Simulation summary

hexagonal Y$_5$Sb$_3$ (space group P6$_3$/mcm), Pb atom occupying a Sb lattice site (Pb$_{\mathrm{Sb}}$), sublattice concentration 1/12; r²SCAN; lattice parameter a 8.985 Å; unit cell dimension c 6.364 Å; mean dopant–neighbour distance over the 11 closest atoms 3.336 Å; relative change in volume per atom 0.524 %
Sr3CuPtO6 (space group C2/c), In substituting for Pt, 1 in 4; r2SCAN+rVV10 (remark: not the ground state); computed width of the largest electronic gap close to E$_F$ 1.226 eV; computed HOMO-LUMO energy gap ΔE$_{HL}$ 0.000 eV
monoclinic Ag$_8$Al$_3$ (100) (space group C2/m), 8.8 Å thick; MS1; electronic density of states near the Fermi level (within about 0.2 eV) 0.311 states/eV per atom
hexagonal Na$_2$TaVSe$_4$ (space group P$\bar{6}$m2); PBEsol; computed minimum direct band gap 0.247 eV